FeNi₄ (121) surface [#87] / DFT (r2SCAN) (remark: on (121), next to Fe and Ni) / DFT-r2SCAN energy of side-by-side H₂O dissociation products -1.06 eV
Ta5Si3N [P63/mcm], (11-22) surface / DFT (r2SCAN) (remark: on (11−22), O next to Ta, H to N) / DFT-r2SCAN energy of side-by-side H₂O dissociation products -1.10 eV
Mg₂RhIn₅ (110) surface [#123] / DFT (r2SCAN) (remark: on (110), O next to In and Mg, H to Rh) / DFT-r2SCAN energy of side-by-side H₂O dissociation products -1.75 eV
Ti₅VIr₆ (123) surface [#71] / DFT (r2SCAN) (remark: on (123), next to Ir and Ti) / DFT-r2SCAN energy of side-by-side H₂O dissociation products -2.48 eV
BaPdIn2Sn [I4mm], (001) surface / DFT (r2SCAN) (remark: on the Ba side of (001), O next to Ba, H to Sn) / DFT-r2SCAN energy of side-by-side H₂O dissociation products -0.80 eV
GdMgIn (11-21) surface [#189] / DFT (r2SCAN) (remark: on the MgIn side of (11−21), O next to Gd and Mg, H to Gd and In) / DFT-r2SCAN energy of side-by-side H₂O dissociation products -2.60 eV
CsCd₃Sn₂ (001) surface [#12] / DFT (r2SCAN) (remark: on (001), O next to Cs, H to Sn) / DFT-r2SCAN energy of side-by-side H₂O dissociation products 0.24 eV
Cu₂HgSnTe₄ (112) surface [#121] / DFT (r2SCAN) (remark: on the Cu2HgSn side of (112), O next to Cu and Sn, H to Cu and Te) / DFT-r2SCAN energy of side-by-side H₂O dissociation products 0.92 eV
Ni₅Si₂ (110) surface [#66] / DFT (r2SCAN) (remark: on (110), O next to Ni and Si, H to Ni) / DFT-r2SCAN energy of side-by-side H₂O dissociation products -1.44 eV
ScIn₂ (010) surface [#65] / DFT (r2SCAN) (remark: on (010), next to Sc) / DFT-r2SCAN energy of side-by-side H₂O dissociation products -1.42 eV
SrNi₂Si₂N (101) surface [#139] / DFT (r2SCAN) (remark: on (101), O next to Ni and Sr, H to Ni and Si) / DFT-r2SCAN energy of side-by-side H₂O dissociation products -1.28 eV
Ti₂TaSi₂ (211) surface [#127] / DFT (r2SCAN) (remark: on (211), next to Ta and Ti) / DFT-r2SCAN energy of side-by-side H₂O dissociation products -3.13 eV
Hf₄N₃ (10-11) surface [#160] / DFT (r2SCAN) (remark: on the first side of (10−11), next to Hf) / DFT-r2SCAN energy of side-by-side H₂O dissociation products -4.09 eV
Hf₂Ti₂C₃ (001) surface [#12] / DFT (r2SCAN) (remark: on (001), O next to Hf and Ti, H to C) / DFT-r2SCAN energy of side-by-side H₂O dissociation products -3.24 eV
ordered Hf₀.₅Ti₀.₅C (10-14) surface [#166] / DFT (r2SCAN) (remark: on (10−14), O next to Hf, H to C) / DFT-r2SCAN energy of side-by-side H₂O dissociation products -1.26 eV